DFT results

According to r2SCAN+rVV10, the band of the bend of SiH bonded to three Si (2 modes per cell) at the reacting site after the step SiH4(g) → SiH3* + H* (at the two atoms of one dimer (bare Si and bare Si)) on clean Si(001)-2×1 (2.4 nm² cell) (remark: not checked against measurements; this method's intensities are noisy on Si and Ge, and weak ones by twofold or more; the product may have lower forms) has an IR intensity per cell with the field normal to the surface of 0.6 km/mol. According to PBEsol, the band of the rock of CH3 bonded to N (mixed with the antisymmetric deformation of CH3 bonded to N; the highest in wavenumber of 3 such; 2 modes per cell) at the reacting site before the step O-Hf(C5H5)(NMe2)2* → O-HfH(C5H5)(NMe2)* + MeN=CH2 (earlier: HfCp(NMe2)3 binds at O-H and loses NMe2 as HNMe2) on α-cristobalite SiO2(101) with 4.9 single silanols per nm² (1.6 nm² cell) (remark: not checked against measurements) has an IR intensity per cell with the field normal to the surface of 39 km/mol.